Calculated properties

PBEsol gives a thin (110)-oriented layer of cesium chloride (≈14 Å thick, Cl → F substitution at the outermost Cl sites) an ionization potential of 4.38 eV.
PBE gives the (11$\bar{2}$0) facet of rhombohedral ordered In$_{0.2}$Ga$_{0.8}$Sb [R3m, rhombohedral] (slab thickness = 6.7 Å) an ionization potential of 4.60 eV.
PBE predicts that the (001) facet of diamond cubic silicon (16.3 Å slab, dangling bonds saturated with H) has an ionization potential of 4.88 eV.
PBE predicts that the (001) facet of B1 scandium mononitride (slab thickness = 8.9 Å) has an ionization potential of 3.58 eV.
HSE06@PBE gives the (100) facet of beta-AlGaO$_{3}$ (slab thickness = 5.2 Å) an ionization potential of 8.05 eV.
WC predicts that the (100) facet of orthorhombic ordered In$_{0.5}$Ga$_{0.5}$S [Pmn2$_{1}$, orthorhombic] (slab thickness = 3.8 Å) has an ionization potential of 5.55 eV.
PBEsol predicts that the (10$\bar{1}$0) facet of hexagonal zinc(II) selenide (slab thickness = 7.0 Å) has an ionization potential of 5.80 eV. Experiment gives ZnSe (F-43m) an ionisation energy of 6.76 eV.
LAK gives a 2D sheet of InSb$_{3}$Se$_{3}$TeS$_{2}$ (remark: doubtful) an ionization potential of 5.40 eV.